First-principles data

Q: What does B2GP-PLYP-D3(BJ)//ωB97X-D3(BJ) give for the gas-phase dissociation IrCp(CO)(CNMe) → Ir(CO)(CNMe) + Cp (CNMe: methyl isocyanide) (remark: not checked against measurements)?
A: The BDE at 0 K is 4.10 eV.

Q: What does optB88-vdW//rev-vdW-DF2 give for the dissociation of adsorbed AlHF2 into adsorbed AlHF and F on Mo(110) (remark: the same calculation in rev-vdW-DF2 missed its lab check)?
A: The transition-state energy relative to the gas-phase reactant is -1.79 eV.